When the gas-phase dissociation CoCp(py) → Co(py) + Cp (py: pyridine) is calculated with PBE0-D3(BJ)//ωB97X-D3(BJ) (remark: not checked against measurements), the BDE at 0 K is 3.53 eV.
When the gas-phase dissociation As(iPr)3 → As(iPr)2 + iPr is calculated with r²SCAN-D4//ωB97X-D3(BJ) (remark: not checked against measurements), the BDE at 0 K is 2.14 eV.
When the gas-phase dissociation FeCpEt(CO)2 → FeEt(CO)2 + Cp is calculated with r²SCAN-D4//ωB97X-D3(BJ) (remark: not checked against measurements), the BDE at 0 K is 3.21 eV.
We ran CCSD(T)//ωB97X-D3(BJ) on cleavage of the Fe(CO)3–NH3 bond in gas-phase Fe(CO)3(NH3) (remark: not checked against measurements; some of this molecule's thresholds have a large triples correction; spin-contaminated) and found that its BDE at 0 K is 1.41 eV.
When the gas-phase dissociation Hdmamp → (CH3)2NCH2C(CH3)2 + OH (parent molecule: 1-dimethylamino-2-methyl-2-propanol) is calculated with CCSD(T)//ωB97X-D3(BJ) (remark: not checked against measurements), the BDE at 0 K is 4.07 eV.
When the vapor-phase elimination of atomic Cl from ZrCl4(AsH3) to give ZrCl3(AsH3) is calculated with CCSD(T)//ωB97X-D3(BJ) (remark: not checked against measurements), the BDE at 0 K is 4.75 eV.
When the gas-phase dissociation SnH3(NHtBu) → SnH2(NHtBu) + H is calculated with CCSD(T)//ωB97X-D3(BJ) (remark: not checked against measurements), the BDE at 0 K is 3.08 eV.
We ran B2GP-PLYP-D3(BJ)//ωB97X-D3(BJ) on the gas-phase dissociation Se(NH2)(OtBu) → Se(OtBu) + NH2 (remark: not checked against measurements) and found that its BDE at 0 K is 2.48 eV.
We ran r²SCAN-D4//ωB97X-D3(BJ) on the gas-phase dissociation Pd(OH)(hfac) → Pd(hfac) + OH (hfac: hexafluoroacetylacetonato) (remark: not checked against measurements) and found that its BDE at 0 K is 2.59 eV.
When the gas-phase dissociation Pt(CO)3(py) → Pt(CO)2(py) + CO (py: pyridine) is calculated with PBE0-D3(BJ)//ωB97X-D3(BJ) (remark: not checked against measurements), the BDE at 0 K is 0.80 eV.
When the gas-phase dissociation Ru(CO)3(NCMe) → Ru(CO)2(NCMe) + CO (NCMe: acetonitrile) is calculated with ωB97M-V//ωB97X-D3(BJ) (remark: not checked against measurements), the BDE at 0 K is 1.37 eV.
When the gas-phase dissociation InCl2(NMe3) → InCl2 + NMe3 is calculated with CCSD(T)//ωB97X-D3(BJ) (remark: not checked against measurements), the BDE at 0 K is 1.22 eV.
When the gas-phase dissociation WCl5(NMe3) → WCl4(NMe3) + Cl is calculated with PBE0-D3(BJ)//ωB97X-D3(BJ) (remark: not checked against measurements), the BDE at 0 K is 2.53 eV.
We ran PBE0-D3(BJ)//ωB97X-D3(BJ) on the gas-phase dissociation WCl5(NHtBu) → WCl4(NHtBu) + Cl (remark: not checked against measurements) and found that its BDE at 0 K is 2.01 eV.
When the gas-phase dissociation Cu(OH)(iPr-amd) → Cu(OH) + iPr-amd (iPr-amd: N,N'-diisopropylacetamidinato) is calculated with B2GP-PLYP-D3(BJ)//ωB97X-D3(BJ) (remark: not checked against measurements), the BDE at 0 K is 2.36 eV.
When the gas-phase dissociation ScCl3(PMe3) → ScCl3 + PMe3 is calculated with PBE0-D3(BJ)//ωB97X-D3(BJ) (remark: not checked against measurements), the BDE at 0 K is 1.66 eV.
We ran r²SCAN-D4//ωB97X-D3(BJ) on the gas-phase dissociation MgCp2(NH3) → MgCp(NH3) + Cp (remark: not checked against measurements) and found that its BDE at 0 K is 3.23 eV.
When the gas-phase dissociation BMe(NMe2)2 → B(NMe2)2 + CH3 is calculated with CCSD(T)//ωB97X-D3(BJ) (remark: not checked against measurements), the BDE at 0 K is 4.27 eV.
When the gas-phase dissociation Nb(O)H(OiPr)2 → NbH(OiPr)2 + O is calculated with ωB97M-V//ωB97X-D3(BJ) (remark: not checked against measurements), the BDE at 0 K is 7.51 eV.
When the gas-phase dissociation W(CO)4(NCMe) → W(CO)3(NCMe) + CO (NCMe: acetonitrile) is calculated with PBE0-D3(BJ)//ωB97X-D3(BJ) (remark: not checked against measurements), the BDE at 0 K is 1.99 eV.
When the gas-phase dissociation ZnCl2(OMe2) → ZnCl(OMe2) + Cl is calculated with CCSD(T)//ωB97X-D3(BJ) (remark: not checked against measurements), the BDE at 0 K is 4.72 eV.
We ran r²SCAN-D4//ωB97X-D3(BJ) on the gas-phase dissociation Pd(MeCp)(allyl) → Pd(allyl) + MeCp (remark: not checked against measurements) and found that its BDE at 0 K is 3.17 eV.
We ran PBE0-D3(BJ)//ωB97X-D3(BJ) on the gas-phase dissociation Ru(vtms)(CO)4 → Ru(vtms)(CO)3 + CO (vtms: vinyltrimethylsilane) (remark: not checked against measurements) and found that its BDE at 0 K is 1.36 eV.
We ran CCSD(T)//ωB97X-D3(BJ) on the vapor-phase elimination of atomic F from NbF2Cl3 to give NbFCl3 (remark: not checked against measurements; some of this molecule's thresholds have a large triples correction) and found that its BDE at 0 K is 4.78 eV.
When the gas-phase dissociation SbCl2(NHtBu) → SbCl(NHtBu) + Cl is calculated with B2GP-PLYP-D3(BJ)//ωB97X-D3(BJ) (remark: not checked against measurements), the BDE at 0 K is 3.47 eV.
We ran ωB97M-V//ωB97X-D3(BJ) on the gas-phase dissociation Zr(vinyl)(NMe2)3 → Zr(vinyl)(NMe2)2 + NMe2 (remark: not checked against measurements) and found that its BDE at 0 K is 3.78 eV.
When the gas-phase dissociation Mg(SiMe3)Cl → Mg(SiMe3) + Cl is calculated with r²SCAN-D4//ωB97X-D3(BJ) (remark: not checked against measurements), the BDE at 0 K is 4.83 eV.
When the gas-phase dissociation YCl2(NHtBu) → YCl(NHtBu) + Cl is calculated with ωB97M-V//ωB97X-D3(BJ) (remark: not checked against measurements), the BDE at 0 K is 5.46 eV.
We ran CCSD(T)//ωB97X-D3(BJ) on the gas-phase dissociation GeCl3(OEt) → GeCl3 + OEt (remark: not checked against measurements; a structure keeps a stray imaginary mode) and found that its BDE at 0 K is 3.85 eV.
We ran PBE0-D3(BJ)//ωB97X-D3(BJ) on the gas-phase dissociation MgCpPh → MgCp + Ph (remark: not checked against measurements) and found that its BDE at 0 K is 2.98 eV.
We ran CCSD(T)//ωB97X-D3(BJ) on the gas-phase dissociation ScEt2(NH2) → ScEt(NH2) + C2H5 (remark: not checked against measurements) and found that its BDE at 0 K is 2.98 eV.
We ran ωB97M-V//ωB97X-D3(BJ) on the gas-phase dissociation WO2(NEt2)2 → WO(NEt2)2 + O (remark: not checked against measurements) and found that its BDE at 0 K is 7.07 eV.